{"formula": "zinc-blende ZnS", "sg": "F-43m", "case": "nickel interstitial defect (Ni(i))", "xc": "HSE", "remark": "a lower state may be missing; less sure for a partly filled d or f shell; the host's gap may be too narrow; this method missed its lab check", "(2+/+) thermodynamic transition level above the valence band edge [eV]": 0.40, "(2+/+) thermodynamic transition level below the conduction band edge [eV]": 2.98, "(+/0) thermodynamic transition level above the valence band edge [eV]": 2.27, "(+/0) thermodynamic transition level below the conduction band edge [eV]": 1.11}
{"formula": "F⁻-induced Si–Si bond scission in the silicon model cluster Si(SiH3)F2–SiH3 in water", "case": "with 4 extra explicit water molecules and 1 M etchant, via an associative route", "xc": "ωB97M-V/C-PCM//B3LYP-D4", "remark": "this method missed its lab check", "G(reactant complex) − G(separated reactants) at 25 °C [kJ/mol]": 19.1, "relative Gibbs energy of intermediate 1 (adduct, 25 °C, separated reactants = 0) [kJ/mol]": -14.6, "relative Gibbs energy ΔG of INT2 (bond cleaved, incoming group bound to the central atom, 25 °C, separated reactants as zero) [kJ/mol]": 35.8, "ΔG‡(TS3) relative to separated reactants (Si–O formation + 2 H transfers, 25 °C) [kJ/mol]": 43.2, "Gibbs free energy of the product complex relative to the separated reactants at 25 °C [kJ/mol]": -138.8}
{"formula": "clean Si(001)-2×1, strained by +3.0% in its plane", "case": "neutral S atom on Si's site, 2.51 nm² cell", "xc": "rev-vdW-DF2//r2SCAN+rVV10", "remark": "r2SCAN+rVV10 missed its lab check; a bare dimer is flat rather than buckled in some state; on this stretched face a flat dimer may be lower; the dopant has lost some of that site's bonds; the reference's carrier lies at the surface, so it depends on that one's depth", "segregation energy from the ninth to the top atomic layer, negative if favourable [eV]": -2.64, "ΔE(9→3) under a dimer row, negative when favorable [eV]": -1.15}
{"formula": "Al/Ta co-substituted Hf0.5Zr0.5O2 (monoclinic, P21/c) with cation fractions of 6.25% and 6.25%, respectively", "case": "0% biaxial strain relative to the polar phase's (001) plane, lowest-energy orientation for this phase, one Hf14Zr14Al2Ta2O64 SQS cell", "xc": "r2SCAN+rVV10", "average Bader charge of Al [e]": 2.60, "average Bader charge of Hf [e]": 2.72, "average Bader charge of Zr [e]": 2.68, "average Bader charge of Ta [e]": 3.04, "average Bader charge of O [e]": -1.36}
{"formula": "amorphous InGaZnO4 (cooled at 3 K/ps)", "case": "O atom (bonded to 2 In, 1 Ga and 1 Zn; 3.96 Å from the defect) at interstitial H (charge -1; as a hydroxyl; nearest metals Zn at 2.5 Å, In at 2.6 Å, In at 2.7 Å, In at 2.7 Å and In at 2.7 Å)", "xc": "LAK on r2SCAN geometries", "remark": "such values missed their lab check; a learned potential made the glass; metals trap two of the electrons, and in HSE06 such forms are almost never as stable as charge +1; includes a lasting rearrangement of the glass", "C_Q(¹⁷O) [MHz]": 2.01}
{"formula": "Si2N2O on (001)-oriented Si", "case": "N atom (bonded to 4 Si at 1.84 to 1.88 Å; 1.8 Å from the defect's centre; 2.9 Å into the amorphous Si2N2O from the interface) at a Si dangling bond (backed by two N and one O) (charge +1; 3.6 Å into the amorphous Si2N2O from the interface) in a stack", "xc": "HSE06 ΔSCF", "remark": "atoms' shifts narrowly missed their lab check; one small model of the interface", "N 1s chemical shift from the average binding energy in the bulk-like region of the amorphous Si2N2O in the absence of the defect [eV]": 1.87}
{"formula": "gaseous YHCl2", "case": "name: dichlorohydridoyttrium", "xc": "G0W0@ωB97X-D3(BJ)//ωB97X-D3(BJ)", "remark": "not checked against measurements", "ionization energy of occupied level 7, counted from the highest, degenerate levels grouped [eV]": 34.1}
{"formula": "the reaction Ir(C2H4)2(Cp)* → Ir(C2H4)2* + (Cp)* on Ir(111) precovered with 1.2 (Cp) per nm²", "case": "1.61 nm² cell", "xc": "harmonic transition-state theory on RPBE//rev-vdW-DF2", "remark": "DFT didn't follow the whole path; may be too fast, as any rise to the separated fragments isn't counted; the reactant is unbound in this method, so this means little", "log10(kf/s⁻¹) at 200 °C": -4.2, "log10(kf/s⁻¹) at 300 °C": -1.4, "log10(kf/s⁻¹) at 400 °C": 0.6}